1. Ga2SbP [Pmc21]: r2SCAN+D3(BJ) (remark: doubtful: it includes the strain energy of another functional's geometry) alloy formation enthalpy from the P63mc parent compounds GaP and GaSb 50.95 meV atom⁻¹